With DFT-r2SCAN, we obtain for LuNi4Sn (space group F-43m) an energy relative to competing phases of 8 meV/atom and a D(EF) of 0.69 per eV per atom.